DFT results

formula; symmetry; case; theory; remark; result
InGaZnO4; P2/m, No. 10; Mn atom occupying a Ga lattice site (Mn(Ga)), with its cations ordered, net spin 2 μB at charge +2 and 3 μB at charge +1; DD-r2SCAN; "from an extrapolated curve; such values missed their lab check"; "E(q = +2, R_eq of q = +1) − E(q = +2, R_eq of q = +2) 1.03 eV; electron–phonon coupling strength (Huang–Rhys factor) in charge state +2, from the geometry of charge state +1 25"
α-cristobalite SiO2(101) with 4.9 single silanols per nm²; -; "reaction O-Sn(NMe2)3* + OH → O-Sn(NMe2)2(OH)* + NMe2 (ligand's substitution by a radical; following O-H* + Sn(NMe2)4 → O-Sn(NMe2)3* + HNMe2; the grafted Sn is bonded to one O of the surface), 1.63 nm² cell"; ωB97M-V//r2SCAN+rVV10; "not checked against measurements; an electron probably moves on adsorption; the saddle may be that of another motion; the surface has already gained unpaired spins"; "barrier height referenced to the adsorbed state 0.28 eV; effective energy barrier including the desorption step (largest climb from any state to any later state) 0.77 eV"
CH2CHCH on O-precovered Mo(110) (9.1 O/nm²); -; 1.75 nm² cell; rev-vdW-DF2; this method missed its lab check on clean surfaces; energy of formation from CH4(g) and H2(g) 2.51 eV
Al(C2H5)F2 adsorbed on Al-terminated γ-TiAl(110); -; -; detailed balance with unit sticking on optB88-vdW//rev-vdW-DF2; the same calculation in rev-vdW-DF2 missed its lab check on binding energies; "common logarithm of the desorption rate coefficient k_des in s⁻¹ at 200 °C -2.8; common logarithm of the desorption rate coefficient k_des in s⁻¹ at 300 °C 0.8; common logarithm of the desorption rate coefficient k_des in s⁻¹ at 400 °C 3.3"
gaseous In2(C2H7N2)2(Me)4 (C2H7N2 has SMILES CN(C)[NH-]); -; from the crystal with space group P-1, 1 formula unit per primitive cell, hypothetical packing copied from the Ga analogue; rev-vdW-DF2; -; "μ 0.00 D; lowest vibrational frequency in the harmonic approximation 14 cm-1; average In–C bond length 2.173 Å; average In–N bond length 2.269 Å"
the reaction SiH2CH3* → CH3* + SiH2* on Co/Si-terminated CoSi(100); -; -; rev-vdW-DF2; this method missed its lab check; activation barrier relative to the adsorbed reactant 0.82 eV
pristine copper (111) substrate; -; "surface Cu atom (bonded to 9 Cu, and to I of the adsorbate; level with the adsorbate-free surface's top heavy atom; one of 6 alike) beside intact adsorbed ZrI4, coverage 1.14 per nm²"; PBEsol ΔSCF on r2SCAN+rVV10 geometries; its lab check passed, but had no case like this; "Cu 2p3/2 core-level binding energy relative to E_F (calibrated against one experimental peak) 932.69 eV; ΔE_B(Cu 2p3/2) relative to the substrate line -0.12 eV"
amorphous Al2O3 with 7.2 F per nm²; -; "surface Al atom (bonded to F and 3 O; 1.6 Å below the adsorbate-free surface's top heavy atom) beside intact adsorbed EtSH, coverage 0.90 per nm²"; HSE06 ΔSCF on r2SCAN+rVV10 geometries; "its lab check passed, but had no case like this; one small patch, and a learned potential made the glass; the surface is metastable, as it has a lower form; its calibration, in a metal, may not carry over; a bond of the surface opens"; Al 2p3/2 core ionization energy (relative to the vacuum level of the surface with no adsorbate, calibrated using one experimental peak) 81.11 eV
an isolated pair of neutral In and Hf atoms; -; lowest electronic state found, the interaction energy over the bare nuclei's repulsion; scalar-relativistic r2SCAN; not checked against measurements; "screening function of the repulsive pair potential at 0.4 Å 0.0620; screening function of the repulsive pair potential at 0.45 Å 0.0481; screening function of the repulsive pair potential at 0.5 Å 0.0377; screening function of the repulsive pair potential at 0.6 Å 0.0244; screening function of the repulsive pair potential at 0.7 Å 0.0163; screening function of the repulsive pair potential at 0.8 Å 0.0109"
amorphous TiO2 (4.1 OH per nm²) with Ru(tmm)(CO)3 chemisorbed as O-Ru(CO)3(tmm·H)* via H transfer from O-H* to the tmm ligand; -; reaction Ru(CO)3(tmm·H)* + H2 → RuH(CO)3* + tmm·H2, 1.46 nm² cell; rev-vdW-DF2//r2SCAN+rVV10; "not checked against measurements; one patch of a glass that a learned potential made"; "surface reaction barrier starting from the adsorbed state 1.30 eV; energy of the transition state with respect to the separated reactants 1.25 eV; reaction energy to the adsorbed products, relative to the separated reactants -0.61 eV; reaction energy from the separated reactants to the separated products 0.90 eV; reaction energy including product desorption, relative to the separated reactants, with the surface annealed 0.34 eV; energy required to desorb the gaseous product 1.51 eV"
a-SiCN:H with 21 at.% H (modeled as Si46N32C26H28); -; reaction Si-H + HF → Si-F + H2 of one molecule with one Si-H bond, at one 1.49 Å bond picked as typical, with the attacked Si bonded to H at 1.49, N at 1.81, C at 1.94 and C at 2.13 Å, and the leaving H to 1 Si; r2SCAN+rVV10; "this method missed its lab check on reaction energies; the glass is a bond-switching model; this glass's gap and easiest reactions may be those of defects"; "reaction free energy (25 °C, 1 bar of each gas, by-product in the gas phase) -1.55 eV; reaction free energy (400 °C, 1 bar of each gas, by-product in the gas phase) -1.47 eV; reaction free energy (900 °C, 1 bar of each gas, by-product in the gas phase) -1.40 eV"
reaction NH* + O* → OH* + N* on ScSi(010); -; -; non-spin-polarized r2SCAN+rVV10//rev-vdW-DF2 in VASP; "the same calculation in rev-vdW-DF2 missed its lab check; these minima needn't be the lowest"; "E_a (forward, from the last local minimum before the TS) 0.590 eV; reverse barrier from the local minimum just after the transition state 0.236 eV"
indium zinc oxide (amorphous, 2 In per 1 Zn); -; "In atom (bonded to 5 O; 3.33 Å from the defect) at an O vacancy holding one H (charge -1; as H on metal; the missing O was bonded to 3 In; nearest metals In at 2.0 Å, In at 2.0 Å, In at 2.2 Å, In at 3.3 Å and In at 3.8 Å)"; r²SCAN; "such values missed their lab check, which had only other elements; a learned potential made the glass; the structure isn't a minimum in HSE06; it may ionize in a larger cell; metals trap two of the electrons, and in HSE06 such forms are almost never as stable as charge +1; includes a lasting rearrangement of the glass"; "¹¹⁵In nuclear quadrupole coupling constant (C_Q) -133 MHz; η (EFG) 0.75"
amorphous In-Ga-Zn oxide (In:Ga:Zn = 1:3:2); -; "O atom (bonded to 1 In and 2 Ga; 3.20 Å from the defect) at an O vacancy holding one H (charge +1; as H on metal; the missing O was bonded to 2 In and 1 Ga; nearest metals Ga at 1.8 Å, In at 2.1 Å, In at 2.2 Å, Ga at 3.1 Å and Ga at 3.2 Å)"; LAK on r2SCAN geometries; "such values missed their lab check; a learned potential made the glass"; C_Q(¹⁷O) 5.08 MHz
gaseous InMe2F⁻; -; doublet, anion of: fluorodimethylindium; ωB97X-D3(BJ); -; "Hirshfeld charge on In 0.16 e; net Hirshfeld charge of each methyl (CH3) ligand -0.34 e; Hirshfeld charge on F -0.48 e; Hirshfeld spin population on the In atom 0.73; unpaired spin population on each methyl ligand from Hirshfeld analysis 0.12; Hirshfeld spin population on the F atom 0.03"
amorphous Si3N4 film surface (4.3 NH2/nm² and 4.3 NH/nm²) against amorphous SiO2 film surface (4.1 OH/nm²); -; "initial uptake of HfCl4 after the inhibitor acetylacetone (enol) (100 Pa; a layer with a one-molecule gap in each cell wherever it stays), precursor at 10 Pa"; transition-state theory on ωB97M-V//r2SCAN+rVV10 (no better than guessing on published processes); "r2SCAN+rVV10 missed its lab check on sticking probabilities; first steps on ideal surfaces, not a film's selectivity; one patch of a glass that a learned potential made; the slab has a lower form; this approach missed its lab check on selectivity; uptake on Si3N4 may be too high"; "log10[uptake rate on Si3N4 / uptake rate on SiO2] at 150 °C 0.0; log10[uptake rate on Si3N4 / uptake rate on SiO2] at 250 °C 0.0; log10[uptake rate on Si3N4 / uptake rate on SiO2] at 350 °C 0.0"
one Si adatom on pristine θ-TaN(0001) with Ta termination; -; -; r2SCAN+rVV10; "this method missed its lab check on barriers; the slab's magnetism may be an artefact"; lowest hopping diffusion barrier 0.316 eV
diamond cubic Si; Fd-3m, No. 227; complex of an interstitial H atom and an interstitial O atom (H(i)–O(i)), net spin 0 μB at charge +1 and 1 μB at charge 0; HISS; "one charge is never the lowest (negative U); such values missed their lab check"; "E_em^vert (e⁻ capture, initial q = +1) 0.12 eV; E_opt (vertical), electron photoionization to the conduction band from charge 0 0.35 eV; E_em for hole capture at q = 0 (vertical, if radiative) 1.08 eV; E_abs for hole photoemission to the valence band from q = +1 (vertical) 1.30 eV"
the gas-phase dissociative ionization e⁻ + TaEtCl2 → TaCl2⁺ + C2H5 + 2 e⁻; -; -; CCSD(T)//ωB97X-D3(BJ); "not checked against measurements; a ground state's spin is unsure"; reaction threshold energy from thermochemistry at 0 K 10.64 eV
gas-phase dissociation BBr3(SMe2)⁻ (in loosely held pieces) → BBr2(SMe2) + Br⁻; -; -; ωB97M-V//ωB97X-D3(BJ); not checked against measurements; dissociation energy (T = 0 K) 1.67 eV
Zr on W's site in free-standing monolayer 2H-WS2; -; -; dielectric-dependent range-separated hybrid r2SCAN; -; "stable defect charge q (E_F = midgap) -1 e; upper end of the range of stable charges 1 e; most negative thermodynamically stable charge -2 e"
CH2N* → HCN* + H* on Ni(111); -; -; RPBE//rev-vdW-DF2; not checked against measurements; reaction energy with each species adsorbed separately 0.04 eV
bare TiN film surface, (100) orientation; -; reaction RuCp2 → Ru(C5H5)* + C5H5* (dissociative adsorption), 1.16 nm² cell; rev-vdW-DF2//r2SCAN+rVV10; "r2SCAN+rVV10 missed its lab check on barriers; a barrierless path may exist; a higher saddle may lie on the way; the saddle covers only a later part of the step"; "E_TS − E(separated reactants) 0.35 eV; E_a,rev 0.28 eV"
random diamond-cubic Si0.667Ge0.333 alloy; -; -; r²SCAN; -; "mean Bader charge per Si atom 0.12 e; mean Bader charge per Ge atom -0.25 e"